Computed values

Calculations on In2O3 (Ia-3) with Se on 4.17% of the O sites (1.9×10²¹ cm⁻³) (periodic array of neutral dopants, at the undoped r2SCAN lattice, no spin-orbit coupling) with TASK on r²SCAN geometries (remark: not checked against measurements) yield a theoretical mean energy of the Se p level in the gap (above the valence band edge) of 0.52 eV, a theoretical bottom of the Se p level in the gap (above the valence band edge) of 0.14 eV, a theoretical top of the Se p level in the gap (above the valence band edge) of 0.83 eV, a filling of the Se p level in the gap of 100 % and a share on Se of the Se p level in the gap of 28 %.